formula  space group  method  result  measured
ZrCo4Pt  F-43m  r2SCAN meta-GGA  density 11.04 g/cm³; energy above competing phases 80 meV/atom; cohesive energy 5.37 eV/atom; states at Fermi level 1.18 per eV per atom  -
ordered Sn0.2Ge0.8Te  R3m  GGA-PBE  density 5.97 g/cm³; energy above competing phases 7 meV/atom; cohesive energy 3.14 eV/atom  -
W2Al  P-3m1  GGA-PBE  density 13.89 g/cm³; cohesive energy 6.74 eV/atom; states at Fermi level 0.55 per eV per atom  -
ClO2F  P-1  r2SCAN+rVV10  density 2.36 g/cm³; energy above competing phases 6 meV/atom; cohesive energy 2.29 eV/atom  -
rhombohedral CrCl3  -  r2SCAN+U  density 2.78 g/cm³; energy above competing phases -287 meV/atom  CrCl3 (hexagonal): density = 2.87 g/cm³ (298 K)
CeCrF6  I4/m  r2SCAN meta-GGA  density 3.53 g/cm³; energy above competing phases 64 meV/atom; cohesive energy 5.29 eV/atom  -
Rb2TlAuS2  C2/c  r2SCAN+rVV10  density 5.47 g/cm³; energy above competing phases 51 meV/atom; cohesive energy 3.15 eV/atom  -
rhombohedral YOF  -  r2SCAN+rVV10  density 5.28 g/cm³; energy above competing phases -31 meV/atom; cohesive energy 6.96 eV/atom  density = 5.23 g/cm³ (rhombohedral, powder, X-ray density, X-ray diffraction)
ZnSiTe3  C2/m  r2SCAN+rVV10  density 4.84 g/cm³; energy above competing phases 65 meV/atom  -
K3Na2Mn5O10  P21/m  r2SCAN+U+rVV10  density 4.11 g/cm³; energy above competing phases 9 meV/atom  -
Cs2Hg3Sn2  I213  r2SCAN meta-GGA  density 6.11 g/cm³; energy above competing phases 56 meV/atom; cohesive energy 1.57 eV/atom  -
Mg5Mn2O8  Immm  r2SCAN+U  density 3.95 g/cm³; energy above competing phases 26 meV/atom  -
VWC2  R3m  GGA-PBE  density 11.01 g/cm³; energy above competing phases 50 meV/atom; cohesive energy 7.66 eV/atom; states at Fermi level 0.41 per eV per atom  -
Ti3B8P6  P-3m1  GGA-PBE  density 3.59 g/cm³; energy above competing phases 147 meV/atom; cohesive energy 5.69 eV/atom; states at Fermi level 0.46 per eV per atom  -
Ti3SnV2S4  P-6m2  GGA-PBE  density 5.28 g/cm³; energy above competing phases 70 meV/atom; cohesive energy 5.24 eV/atom; states at Fermi level 0.58 per eV per atom  -
CsRbTeO3  P63  GGA-PBE  density 4.20 g/cm³; energy above competing phases 19 meV/atom; cohesive energy 3.67 eV/atom  -
NaRhGe  I4/mmm  r2SCAN meta-GGA  density 5.65 g/cm³; energy above competing phases 239 meV/atom; cohesive energy 3.76 eV/atom; states at Fermi level 0.56 per eV per atom  -
LuHf3Rh2  Fmm2  r2SCAN meta-GGA  density 12.61 g/cm³; energy above competing phases 76 meV/atom; cohesive energy 6.30 eV/atom; states at Fermi level 1.08 per eV per atom  -
LuBiSe3  P21/m  r2SCAN+rVV10  density 7.13 g/cm³; energy above competing phases 20 meV/atom; cohesive energy 4.28 eV/atom  -
brownmillerite-type Sr2In2O5  -  GGA-PBE  density 5.56 g/cm³; energy above competing phases 28 meV/atom; cohesive energy 4.69 eV/atom  -
SrAu  Pm-3m  GGA-PBE  density 8.32 g/cm³; energy above competing phases 56 meV/atom; cohesive energy 3.06 eV/atom; states at Fermi level 0.74 per eV per atom  -
Li3CuS2  R3m  r2SCAN meta-GGA  density 2.80 g/cm³; energy above competing phases 18 meV/atom; cohesive energy 3.59 eV/atom  -
GdCrO4 zircon  -  GGA-PBE  density 5.44 g/cm³; energy above competing phases -47 meV/atom; cohesive energy 6.00 eV/atom; states at Fermi level 0.80 per eV per atom  -
Li8Fe3Pd9  P4/mmm  r2SCAN meta-GGA  density 7.59 g/cm³; energy above competing phases 21 meV/atom; cohesive energy 3.50 eV/atom; states at Fermi level 0.33 per eV per atom  -
La2BiI5  C2/m  r2SCAN+D4  density 5.80 g/cm³; energy above competing phases 28 meV/atom  -
K2CuTaS4  Fddd  r2SCAN+rVV10  density 3.65 g/cm³; energy above competing phases -5 meV/atom; cohesive energy 4.57 eV/atom  -
La2O2(CO3)  Ama2  GGA-PBE  density 5.25 g/cm³; energy above competing phases 20 meV/atom; cohesive energy 6.80 eV/atom  -
RbMgAs  P213  r2SCAN meta-GGA  density 3.26 g/cm³; energy above competing phases 169 meV/atom; cohesive energy 2.44 eV/atom  -
Ta3Sb2O10F  R3  r2SCAN+rVV10  density 6.70 g/cm³; cohesive energy 6.28 eV/atom  -
CoGeSe3  P42/mcm  r2SCAN meta-GGA  density 4.88 g/cm³; energy above competing phases 23 meV/atom; cohesive energy 3.54 eV/atom  -
RbNaSn2O3  R32  r2SCAN meta-GGA  density 4.48 g/cm³; energy above competing phases 52 meV/atom; cohesive energy 3.97 eV/atom  -
GdScWO6  P2/c  r2SCAN+U  density 7.33 g/cm³; energy above competing phases 7 meV/atom  -